When ordered AlAs₀.₈₇₅Sb₀.₁₂₅ (Pmm2) is calculated with MS2 (remark: doubtful), the orientationally averaged effective hole mass (harmonic average) is 0.314 m_0.

We ran SevenNet-l3i5+D3(BJ) (machine-learned potential) on K3Cl2I (P-6m2) (at 2 GPa) and found that its V/N is 31.5 A^3/atom.